First-principles data

According to r²SCAN+rVV10, Pb13TcS14 (10-11) (space group R-3, rhombohedral) has a γ_surf of 0.44 J/m2. At the r²SCAN+rVV10 level, the (001) facet of (SF6)(F2) (space group C2/c, monoclinic) shows a γ_surf of 0.09 J/m2. According to r²SCAN, NaSrSb (10-10) (space group P-62m, hexagonal) has a γ_surf of 0.67 J/m2. At the r²SCAN+rVV10 level, Hf2ON2 (-311) (space group P1, triclinic) shows a γ_surf of 1.76 J/m2. At the r²SCAN+rVV10 level, the (10-14) surface of CdInSbTe (space group R3m) shows a γ_surf of 0.57 J/m2. According to r²SCAN+rVV10, Ag2MgGeTe4 (116) (space group I-42m, tetragonal) (remark: perhaps lowered by a distortion) has a γ_surf of 0.46 J/m2. According to r²SCAN, Pt2Zn (100) (space group P2/m, monoclinic) has a γ_surf of 1.60 J/m2. At the r²SCAN level, LiSiBO4 (112) (space group I-4, tetragonal) shows a γ_surf of 1.28 J/m2. At the r²SCAN level, Sr3Al10Si2 (001) (space group I4/mmm, tetragonal) (same facet, different termination) shows a γ_surf of 0.88 J/m2. At the r²SCAN+rVV10 level, half-Heusler ScNiSb (100) (treated as non-magnetic) (remark: may be polar) shows a γ_surf of 1.79 J/m2. According to r²SCAN, the (001) surface of LiTb4Ni (space group Cmc21) has a γ_surf of 0.72 J/m2. At the r²SCAN+rVV10 level, CdInCl3 (101) (space group Pnma, orthorhombic) shows a γ_surf of 0.26 J/m2. According to r²SCAN, Ca4AuSb2 (100) (space group I-42d, tetragonal) (remark: perhaps lowered by a distortion) has a γ_surf of 0.57 J/m2. According to r²SCAN, KZr2O2N (20-23) (space group P6_3mc, hexagonal) (remark: may be polar) has a γ_surf of 1.36 J/m2. At the r²SCAN level, Hf3N4 (100) (space group Fd-3m, cubic) (remark: may be polar) shows a γ_surf of 2.41 J/m2. At the r²SCAN+D4 level, LiC32O4N2H33 (1-10) (space group P1, triclinic) shows a γ_surf of 0.11 J/m2. At the r²SCAN level, the (116) surface of ZnCN2 (space group I-42d) (remark: may be polar) shows a γ_surf of 1.51 J/m2. According to r²SCAN, KGd2H2S2 (01-12) (space group R-3m, rhombohedral) has a γ_surf of 0.65 J/m2. At the r²SCAN+rVV10 level, NaSnN (10-11) (space group P6_3mc, hexagonal) (remark: may be polar) shows a γ_surf of 1.01 J/m2. According to r²SCAN, the (210) surface of Ba2GaSbO6 (space group Fm-3m) has a γ_surf of 1.17 J/m2. At the r²SCAN level, Hf2ZrTi2Os5Ir5Al5 (100) (space group I-4m2, tetragonal) shows a γ_surf of 2.71 J/m2. According to r²SCAN, Al2SiB2 (21-30) (space group P6_3cm, hexagonal) has a γ_surf of 1.74 J/m2. According to r²SCAN+rVV10, Cd6Te5S (11-20) (space group P3m1, trigonal) has a γ_surf of 0.35 J/m2. According to r²SCAN, ZnBe8(SeO5)(SeO4)8 (-111) (space group P1, triclinic) (remark: may be polar) has a γ_surf of 0.63 J/m2.